cubic Y2O3, oxygen-site boron (B_O), using elemental reference phases for the atomic chemical potentials by r2SCAN with HSE06 band edges (remark: not checked against measurements) -> formation energy with the Fermi level at midgap 5.98 eV, most stable charge state with the Fermi level at midgap 3 e
cubic SrTiO3 (#221), oxygen-site chlorine (Cl_O), using elemental reference phases for the atomic chemical potentials by rev-vdW-DF2 with HSE06 band edges (remark: not converged with the cell's size; not checked against measurements) -> formation energy with the Fermi level at midgap 2.19 eV, most stable charge state with the Fermi level at midgap 1 e
molybdenite (MoS2) (#194), argon in an interstitial position (Ar_i), using elemental reference phases for the atomic chemical potentials by HSE06 (remark: a lower state may be missing; not checked against measurements) -> formation energy with the Fermi level at midgap 4.03 eV, most stable charge state with the Fermi level at midgap 0.00 e, formation energy in the 0 charge state with the Fermi level at the valence band maximum 4.03 eV
2H-WSe2 (#194), cobalt in an interstitial position (Co_i), using elemental reference phases for the atomic chemical potentials by HSE06 (remark: a lower state may be missing; a hybrid suits this metal reservoir poorly; not checked against measurements) -> formation energy with the Fermi level at midgap 1.51 eV, most stable charge state with the Fermi level at midgap 1 e, formation energy in the +1 charge state with the Fermi level at the valence band maximum 0.76 eV, formation energy in the 0 charge state with the Fermi level at the valence band maximum 1.96 eV
LiNbO3-type LiTaO3, hydrogen in an interstitial position (H_i), using elemental reference phases for the atomic chemical potentials by rev-vdW-DF2 with HSE06 band edges (remark: a lower state may be missing; not checked against measurements) -> formation energy with the Fermi level at midgap -0.49 eV, most stable charge state with the Fermi level at midgap 1 e
3C-SiC, silicon-site lead (Pb_Si), using elemental reference phases for the atomic chemical potentials by rev-vdW-DF2 with HSE06 band edges (remark: not converged with the cell's size; not checked against measurements) -> formation energy with the Fermi level at midgap 5.02 eV, most stable charge state with the Fermi level at midgap 0.00 e
α-quartz SiO2, silicon-site lithium (Li_Si), using elemental reference phases for the atomic chemical potentials by r2SCAN with HSE06 band edges + a polaron self-interaction correction (remark: not checked against measurements) -> formation energy with the Fermi level at midgap 8.96 eV, most stable charge state with the Fermi level at midgap -2 e
ordered Hf0.5Zr0.5O2 (#4), zirconium-site arsenic (As_Zr), atomically ordered alloy, each species in equilibrium with its pure elemental phase by r2SCAN with HSE06 band edges (remark: not checked against measurements) -> formation energy with the Fermi level at midgap 8.27 eV, most stable charge state with the Fermi level at midgap -1 e
ferroelectric orthorhombic ZrO2, zirconium-site manganese (Mn_Zr), using elemental reference phases for the atomic chemical potentials by rev-vdW-DF2 with HSE06 band edges (remark: not checked against measurements) -> formation energy with the Fermi level at midgap 6.10 eV, most stable charge state with the Fermi level at midgap -1 e
orthorhombic PbZrO3, lead-site silver (Ag_Pb), on the 4h site with 8 O neighbours at a mean 2.73 Å, elemental reservoirs by HSE06 (remark: not checked against measurements) -> formation energy with the Fermi level at midgap 1.61 eV, most stable charge state with the Fermi level at midgap -1 e, formation energy in the +1 charge state with the Fermi level at the valence band maximum 2.45 eV, formation energy in the -1 charge state with the Fermi level at the valence band maximum 3.55 eV, formation energy in the -3 charge state with the Fermi level at the valence band maximum 10.95 eV
α-GeSe (Pnma), Al on Ge's site, with the pure elements as reservoirs by rev-vdW-DF2 with HSE06 band edges (remark: not checked against measurements) -> formation energy with the Fermi level at midgap -0.12 eV, most stable charge state with the Fermi level at midgap -1 e
tetragonal perovskite BaTiO3, barium-site sodium (Na_Ba), using elemental reference phases for the atomic chemical potentials by HSE06 (remark: the perfect host is probably unstable at 0 K; not checked against measurements) -> formation energy with the Fermi level at midgap 3.61 eV, most stable charge state with the Fermi level at midgap -1 e, formation energy in the +1 charge state with the Fermi level at the valence band maximum 4.07 eV, formation energy in the -1 charge state with the Fermi level at the valence band maximum 5.29 eV
zinc-blende GeSi (F-43m), interstitial Pt, with the pure elements as reservoirs by r2SCAN with HSE06 band edges (remark: a lower state may be missing; not checked against measurements) -> formation energy with the Fermi level at midgap 1.45 eV, most stable charge state with the Fermi level at midgap 0.00 e
rhombohedral Sb2Te3 (R-3m), Cr on Sb's site, with the pure elements as reservoirs by HSE06 (remark: an unsure finite-size correction; a hybrid suits this metal reservoir poorly; not checked against measurements) -> formation energy with the Fermi level at midgap -0.91 eV, most stable charge state with the Fermi level at midgap -1 e, formation energy in the 0 charge state with the Fermi level at the valence band maximum -0.82 eV, formation energy in the -1 charge state with the Fermi level at the valence band maximum -0.69 eV
anatase TiO2 (I41/amd), Cl on O's site, with the pure elements as reservoirs by rev-vdW-DF2 with HSE06 band edges (remark: not converged with the cell's size; not checked against measurements) -> formation energy with the Fermi level at midgap 2.00 eV, most stable charge state with the Fermi level at midgap 1 e
tungstenite (WS2) (#194), silver in an interstitial position (Ag_i), using elemental reference phases for the atomic chemical potentials by HSE06 (remark: a lower state may be missing; not checked against measurements) -> formation energy with the Fermi level at midgap 2.28 eV, most stable charge state with the Fermi level at midgap 1 e, formation energy in the +1 charge state with the Fermi level at the valence band maximum 1.48 eV, formation energy in the 0 charge state with the Fermi level at the valence band maximum 2.88 eV